Calculated properties

Task: estimate the DFT-HSE06 result for Y3GaN (Pm-3m) (+1.6% uniaxial strain along [001], other dimensions held).
Answer: DOS within ~0.2 eV of EF 0.340 states/eV per atom, E_strain 3.227 meV per atom and stress along the uniaxial loading direction (positive for tension) 2.985 GPa

Task: estimate the DFT-r2SCAN result for Au2CuSn (R3m).
Answer: DOS within ~0.2 eV of EF 0.322 states/eV per atom and mean Fermi velocity ⟨vF⟩ 10.47 10⁵ m/s

Task: estimate the vdW-DF-cx result for MoSbBi (I4/mmm).
Answer: DOS within ~0.2 eV of EF 0.579 states/eV per atom

Task: estimate the vdW-DF result for HgP2 (P6_3/mmc) (pressure: 4 GPa) (remark: doubtful: it relaxed to a cell whose proportions differ from the given one's by over 8%).
Answer: DOS within ~0.2 eV of EF 0.201 states/eV per atom